Simulation summary

* monoclinic Sc$_3$YGa$_2$N$_6$ (space group No. 8): MACE-MPA-0 (machine-learned potential) bulk modulus 112 GPa